We ran r²SCAN on VS$_2$ (I$\bar{4}$m2) and found that its heat of formation is -0.99 eV/atom.

We ran HSE06 on MnSn2F6 (P-3m1) and found that its maximum magnitude of the atomic-sphere moment μ(Mn) is 4.29 μ_B.

When V3O4F2 (Pmn21) is calculated with r2SCAN+U, the elastic constant C$_{11}$ is 350 GPa, the elastic constant C$_{12}$ is 138 GPa, the elastic constant C$_{13}$ is 130 GPa, the elastic constant C$_{22}$ is 257 GPa, the elastic constant C$_{23}$ is 170 GPa and the elastic constant C$_{33}$ is 242 GPa.

We ran r2SCAN+U on VCa$_2$O$_4$ (Pbam) and found that its m$_e$* along c is 3.9 m₀ and its effective electron mass in the b direction is 22 m₀.

When ZrTi3C2S2 (P3m1) is calculated with r²SCAN, the first-neighbor distance r(Ti–C) is 2.17 Å, the first-neighbor distance r(Zr–C) is 2.29 Å and the first-neighbor distance r(Ti–S) is 2.52 Å.

We ran r²SCAN on Sn$_2$GaPt$_9$ (P4/mmm) and found that its K$_0$ is 228 GPa.

When Bi$_4$Ba$_3$O$_{12}$ (Im$\bar{3}$m) is calculated with r²SCAN, the colour parameter L* is 36, the a* coordinate in CIELAB color space is -3, the colour coordinate b* is -8 and the metric chroma C*$_{ab}$ is 9.

When In$_2$Zr$_2$Hf$_3$ (C2/m) is calculated with r²SCAN, the free-carrier plasma energy without interband screening is 2.63 eV, the lowest unscreened intraband plasma energy over electric-field directions is 2.40 eV, the energy of the lowest plasmon mode is 15.61 eV, the localized surface plasmon resonance quality factor −ε$_1$/ε$_2$ at 633 nm is 0.02, the solar-weighted absorptance of an optically thick sample is 43 % and the daylight transmittance of a 10 nm film is 24 %.

We ran r²SCAN on Ti4Cr2Al3C3 (C2/c) and found that its first-neighbor distance r(Cr–C) is 2.00 Å, its first-neighbor distance r(Ti–C) is 2.08 Å and its NN Al–Al separation is 2.75 Å.

When Tm₂NiSn₆ (Cmmm) is calculated with r²SCAN, the ε$_1$ at 633 nm is -5.1 and the imaginary part of the dielectric function at 633 nm is 25.

When PdNbTi$_2$ (P4/mmm) is calculated with r²SCAN, the mean atoms-in-molecules (AIM) charge on Ti is 1.07 e, the mean atoms-in-molecules (AIM) charge on Nb is -0.46 e and the mean atoms-in-molecules (AIM) charge on Pd is -1.68 e.

When Pb$_4$BiO$_8$P (P$\bar{1}$) is calculated with r2SCAN+rVV10, the K$_0$ is 55 GPa.

When CuNi$_2$B$_2$ (P4/mbm) is calculated with r²SCAN, the ħω_p is 4.86 eV, the RMS Fermi velocity is 4.97 ×10⁵ m/s, the ρλ is 10.7 ×10⁻¹⁶ Ω m², the plasma frequency along the direction where it is lowest is 4.19 eV, the largest principal value of ω$_p$ is 5.98 eV and the ρλ along the most favorable axis is 7.12 ×10⁻¹⁶ Ω m².

When ZnCo$_5$Ti$_4$ (P4/mmm) is calculated with r²SCAN, the heat of formation is -0.35 eV/atom.

When CuTa$_4$Ge (P4/mcc) is calculated with r²SCAN, the heat of formation is -0.18 eV/atom.

When Pd$_8$SbTe$_2$ (C2/m) is calculated with r²SCAN, the ε$_1$ at 633 nm is -4.1 and the imaginary part of the dielectric function at 633 nm is 16.

We ran r2SCAN+U on CsLiPuBr6 (P-31c) and found that its first-neighbor distance r(Pu–Br) is 2.77 Å, its first-neighbor distance r(Li–Br) is 2.78 Å and its first-neighbor distance r(Cs–Br) is 3.64 Å.

When AlIn$_2$Hf$_5$ (I4/mmm) is calculated with r²SCAN, the interband contribution to ε$_2$ at 0.5 eV is 61, the interband contribution to ε$_2$ at 0.75 eV is 40, the interband contribution to ε$_2$ at 1 eV is 35, the interband contribution to ε$_2$ at 1.25 eV is 31, the interband contribution to ε$_2$ at 1.5 eV is 22 and the interband contribution to ε$_2$ at 2 eV is 20.

We ran r2SCAN+U on Sr4Cr3O9 (P1) and found that its E(VB) − E(VB−1) in the spin channel of the valence-band maximum is 0.01 eV.

We ran r2SCAN+rVV10 on C11H7N5 (Cc) and found that its number of 2p electrons per carbon atom in filled states is 2.7, its DOS-weighted average of E − E$_{VBM}$ over occupied C 2p states is -4.86 eV, its number of 1s electrons per hydrogen atom in filled states is 0.7, its DOS-weighted average of E − E$_{VBM}$ over occupied H 1s states is -5.11 eV, its number of 2p electrons per nitrogen atom in filled states is 3.3 and its DOS-weighted average of E − E$_{VBM}$ over occupied N 2p states is -4.05 eV.

When Ga$_2$RuMgBa (P4/mmm) is calculated with r²SCAN (remark: metallic, and in good metals electrons carry most of the heat), the Pugh's ductility index (B/G) is 1.83, the speed of longitudinal sound waves is 4.60 km s⁻¹, the shear sound velocity is 2.59 km s⁻¹, the average elastic wave velocity v$_m$ is 2.88 km s⁻¹, the θ$_D$ is 298 K and the κ$_{min}$ is 0.66 W m⁻¹ K⁻¹.

When C8H20Cu3N2O14P4 (P-1) is calculated with r2SCAN+rVV10, the hole eff. mass (2° from ab-plane normal) is 4.6 m₀ and the hole effective mass along [010] is 10 m₀.

We ran r²SCAN on VUB$_4$ (Pbam) and found that its U 6d partial density of states at the Fermi level per eV per U atom is 0.20, its U 5f partial density of states at the Fermi level per eV per U atom is 1.31, its V 3d partial density of states at the Fermi level per eV per V atom is 0.94 and its B 2p partial density of states at the Fermi level per eV per B atom is 0.054.

We ran r²SCAN on Bi$_2$InPd$_7$Sb$_2$ (C2/m) and found that its number of 4d electrons per palladium atom in filled states is 9.3, its occupied Pd 4d band center relative to the Fermi level is -3.07 eV, its number of 5s electrons per indium atom in filled states is 1.2, its occupied In 5s band center relative to the Fermi level is -5.96 eV, its number of 5p electrons per indium atom in filled states is 2.0 and its occupied In 5p band center relative to the Fermi level is -3.66 eV.